We ran r²SCAN on the (1 0 0) surface of Ti6Sn2O [I4/mmm] and found that its surface energy is 1.62 J/m2.